Calculated properties

## BaAlGaSe4 (Ama2), -3% uniaxial strain parallel to [001]
DFT-r2SCAN results
energy relative to the unstrained cell: 6.107 meV/atom
uniaxial stress, positive in tension: -2.195 GPa

## ordered In1.5Ga0.5S1.5Se1.5 (R3), biaxially strained by -2% in the (0001) plane
DFT-r2SCAN results
energy relative to the unstrained cell: 8.923 meV/atom
mean in-plane stress, positive in tension: -3.174 GPa

## ordered SrGaAlTe0.5S3.5 (Cm), -2.4% uniaxial strain parallel to [100]
PET-OMAD-S (machine-learned potential) results
energy relative to the unstrained cell: 2.200 meV/atom
uniaxial stress, positive in tension: -1.236 GPa

## FePd (I41/amd), +1% biaxial strain in the (001) plane
PET-OMat-S (machine-learned potential) results
energy relative to the unstrained cell: 1.470 meV/atom
mean in-plane stress, positive in tension: 1.641 GPa

## ordered Ga0.75Al0.25P0.25As0.75 (P3m1), (0001) in-plane biaxial strain of +2%, no out-of-plane cell relaxation
DFT-PBEsol results
energy relative to the unstrained cell: 9.671 meV/atom
mean in-plane stress, positive in tension: 3.359 GPa

## CaAgRhH6 (F-43m), +1.5% uniaxial strain parallel to [001]
PET-OMat-S (machine-learned potential) results
energy relative to the unstrained cell: 0.408 meV/atom
uniaxial stress, positive in tension: 0.934 GPa

## SrCu2SiS4 (I-42m), +3.6% biaxial strain in the (001) plane
DFT-PBEsol results
energy relative to the unstrained cell: 12.88 meV/atom
mean in-plane stress, positive in tension: 3.204 GPa

## ZrS2 (P63mc), +3.6% uniaxial strain along [0001]
rev-vdW-DF2 results
energy relative to the unstrained cell: 2.537 meV/atom
uniaxial stress, positive in tension: 0.916 GPa

## GeSi2 (I-4m2), biaxially strained by -2% in the (001) plane
DFT-PBEsol results
energy relative to the unstrained cell: 8.650 meV/atom
mean in-plane stress, positive in tension: -3.361 GPa

## Pb4CdSTe4 (R-3m), uniaxially strained by +3% along [1-100], zero transverse strain
DFT-r2SCAN results
energy relative to the unstrained cell: 5.365 meV/atom
uniaxial stress, positive in tension: 1.644 GPa

## BeZnSe2 (R3m), +3% uniaxial strain parallel to [0001]
DFT-PBEsol results
energy relative to the unstrained cell: 6.498 meV/atom
uniaxial stress, positive in tension: 3.738 GPa

## ordered Sn0.4Ge0.6S0.4Se0.6 (R3m), -2.25% uniaxial strain parallel to [0001]
DFT-PBEsol results
remark: doubtful: it relaxed to a cell whose proportions differ from the given one's by over 8%
energy relative to the unstrained cell: 1.514 meV/atom
uniaxial stress, positive in tension: -0.981 GPa

## tin(II) oxide (Pmn21), under +2.25% shear between [100] and [010]
rVV10 results
energy relative to the unstrained cell: 0.117 meV/atom
shear stress: 0.091 GPa

## AuPS2 (Pm), biaxially strained by -1% in the (100) plane
rVV10 results
energy relative to the unstrained cell: 1.645 meV/atom
mean in-plane stress, positive in tension: -1.174 GPa

## thortveitite-type scandium digermanate, biaxially strained by -1.5% in the (100) plane
DFT-PBEsol results
energy relative to the unstrained cell: 3.109 meV/atom
mean in-plane stress, positive in tension: -2.677 GPa

## LiY2AuO2Te2 (P-4m2), uniaxially strained by +2.4% along [100], zero transverse strain
PET-OMat-S (machine-learned potential) results
energy relative to the unstrained cell: 4.715 meV/atom
uniaxial stress, positive in tension: 2.961 GPa

## MgMoN2 (P63/mmc), +1% uniaxial strain parallel to [0001]
r2SCAN+SOC results
energy relative to the unstrained cell: 1.585 meV/atom
uniaxial stress, positive in tension: 5.246 GPa

## ordered K0.5Rb1.5PtH2 (P-4m2), uniaxially strained by -2.4% along [100], zero transverse strain
AM05 results
energy relative to the unstrained cell: 1.699 meV/atom
uniaxial stress, positive in tension: -0.780 GPa

## Ta8AlGaGe2 (P422), +2.4% biaxial strain in the (001) plane, other dimensions held
PET-OMAD-S (machine-learned potential) results
energy relative to the unstrained cell: 24.24 meV/atom
mean in-plane stress, positive in tension: 9.293 GPa

## Ba3Hf2O7 (I4/mmm), biaxially strained by -1.5% in the (100) plane
DFT-r2SCAN results
energy relative to the unstrained cell: 6.773 meV/atom
mean in-plane stress, positive in tension: -4.731 GPa

## ordered Cd0.25Hg0.25Zn0.5Se (P3m1), under +4.5% shear between [11-20] and [1-100]
r2SCAN+D3(BJ)+SOC results
energy relative to the unstrained cell: 2.910 meV/atom
shear stress: 0.817 GPa

## Ta2WO8 (Cm), +0.75% biaxial strain in the (001) plane
SevenNet-0 (machine-learned potential) results
remark: doubtful
energy relative to the unstrained cell: 2.691 meV/atom
mean in-plane stress, positive in tension: 3.972 GPa

## Sb2SnSe5 (P1), (001) in-plane biaxial strain of -2.4%, no out-of-plane cell relaxation
SevenNet-l3i5+D3(BJ) (machine-learned potential) results
energy relative to the unstrained cell: 4.187 meV/atom
mean in-plane stress, positive in tension: -0.949 GPa

## ordered CdBeS1.5Se0.5 (R3m), -0.5% uniaxial strain parallel to [1-100]
DFT-PBEsol results
energy relative to the unstrained cell: 0.109 meV/atom
uniaxial stress, positive in tension: -0.353 GPa